BaMn2Bi2 (I4/mmm), (101) surface, 12.9 Å film by DFT-HSE06 (remark: not the ground state) => DOS within ~0.2 eV of E$_F$ 0.216 states/eV per atom, spin polarization around the Fermi energy 17.49 %, largest atomic spin magnetic moment 4.317 Bohr magnetons
(100) AsTaTe surface (Immm, no. 71), 5.4 Å film by vdW-DF-C09 => DOS within ~0.2 eV of E$_F$ 0.556 states/eV per atom
Au3Cu2, (001) film, about 13 Å thick ({111} on the underlying tetragonal axes), with Zn for the outermost Au by vdW-DF3-opt2 => DOS within ~0.2 eV of E$_F$ 0.284 states/eV per atom
MoSi$_2$ (moly disilicide), (101) surface slab, about 12 Å thick, with Al for the outermost Si by DFT-r2SCAN => DOS within ~0.2 eV of E$_F$ 0.694 states/eV per atom